{"compound": "an isolated pair of neutral Ti and Ge atoms", "system": "lowest electronic state found, head-on collision, by centre-of-mass energy", "method": "scalar-relativistic r2SCAN", "remark": "not checked against measurements; r2SCAN's free Ti atom has a configuration that isn't the lowest in CCSD(T)", "distance of closest approach (at 1 eV) [Å]": 1.792, "distance of closest approach (at 3 eV) [Å]": 1.689, "distance of closest approach (at 10 eV) [Å]": 1.501, "distance of closest approach (at 30 eV) [Å]": 1.268, "distance of closest approach (at 100 eV) [Å]": 1.003}
{"compound": "an isolated pair of neutral C and Zr atoms", "system": "lowest electronic state found, head-on collision, by centre-of-mass energy", "method": "scalar-relativistic LDA", "remark": "not checked against measurements", "distance of closest approach (at 1 eV) [Å]": 1.282, "distance of closest approach (at 3 eV) [Å]": 1.245, "distance of closest approach (at 10 eV) [Å]": 1.153, "distance of closest approach (at 30 eV) [Å]": 1.012, "distance of closest approach (at 100 eV) [Å]": 0.807, "distance of closest approach (at 300 eV) [Å]": 0.601}
{"compound": "single gas-phase pair of neutral Co and Xe atoms", "system": "lowest-energy state found, zero impact parameter, as a function of c.m. collision energy", "method": "scalar-relativistic PBE0", "remark": "not checked against measurements", "distance of closest approach (at 1 eV) [Å]": 2.258, "distance of closest approach (at 3 eV) [Å]": 1.955, "distance of closest approach (at 10 eV) [Å]": 1.646, "distance of closest approach (at 30 eV) [Å]": 1.386, "distance of closest approach (at 100 eV) [Å]": 1.101, "distance of closest approach (at 300 eV) [Å]": 0.869}
{"compound": "single gas-phase pair of neutral As and Nb atoms", "system": "lowest-energy state found, zero impact parameter, as a function of c.m. collision energy", "method": "scalar-relativistic PBE0", "remark": "not checked against measurements", "distance of closest approach (at 1000 eV) [Å]": 0.619, "distance of closest approach (at 3000 eV) [Å]": 0.443}
{"compound": "single gas-phase pair of neutral Ne and Cd atoms", "system": "lowest-energy state found, zero impact parameter, as a function of c.m. collision energy", "method": "scalar-relativistic LDA", "remark": "not checked against measurements", "distance of closest approach (at 1000 eV) [Å]": 0.4914, "distance of closest approach (at 3000 eV) [Å]": 0.3227}
{"compound": "single gas-phase pair of neutral Tc and Cd atoms", "system": "lowest-energy state found, zero impact parameter, as a function of c.m. collision energy", "method": "scalar-relativistic ωB97M-V", "remark": "not checked against measurements", "distance of closest approach (at 1 eV) [Å]": 2.289, "distance of closest approach (at 3 eV) [Å]": 2.057, "distance of closest approach (at 10 eV) [Å]": 1.772, "distance of closest approach (at 30 eV) [Å]": 1.495, "distance of closest approach (at 100 eV) [Å]": 1.185, "distance of closest approach (at 300 eV) [Å]": 0.932}
{"compound": "single gas-phase pair of neutral Zn and Se atoms", "system": "lowest-energy state found, zero impact parameter, as a function of c.m. collision energy", "method": "scalar-relativistic Hartree-Fock", "remark": "not checked against measurements", "distance of closest approach (at 1000 eV) [Å]": 0.582, "distance of closest approach (at 3000 eV) [Å]": 0.4045}
{"compound": "single gas-phase pair of neutral Ge and La atoms", "system": "lowest-energy state found, zero impact parameter, as a function of c.m. collision energy", "method": "scalar-relativistic MP2", "remark": "not checked against measurements; less sure, as one determinant describes the pair poorly", "distance of closest approach (at 10 eV) [Å]": 1.704, "distance of closest approach (at 30 eV) [Å]": 1.473}